DFT results

At the r2SCAN+rVV10 level, Ni3Th3Sb4 [I-43d] shows a ΔEf of -1.0 eV atom⁻¹. According to vdW-DF2, Al2Tb3Pr3Br6 [Fmmm] has a ΔEf of -1.3 eV atom⁻¹. At the r2SCAN+rVV10 level, Ge15P8Te3Se [Pm-3n] shows a ΔEf of 0.0 eV atom⁻¹. At the r2SCAN meta-GGA level, BaClF [Pnma] shows a ΔEf of -3.6 eV atom⁻¹.